PBEsol predicts that chlorine atoms randomly occupying carbon lattice sites in cubic tantalum carbide (Fm-3m, no. 225) (defect-to-lattice-site ratio 12.0:100, corresponding to 24% of the carbon positions) (remark: the lattice partly rebuilt itself on relaxing; a cell changed shape, which a film might not allow; not fully relaxed) has a shortest Cl–Cl distance of 2.67 angstrom, a minimum interatomic distance r_min for Cl-C pairs of 2.75 angstrom, a minimum interatomic distance r_min for Cl-Ta pairs of 2.31 angstrom, a shortest C–C distance of 2.93 angstrom, a minimum interatomic distance r_min for C-Ta pairs of 1.95 angstrom and a shortest Ta–Ta distance of 2.60 angstrom.